Simulation summary

Compound; Symmetry; Method; Formation energy from the elements [eV per atom]
CuCdO2; I4_1/amd; r²SCAN; -0.93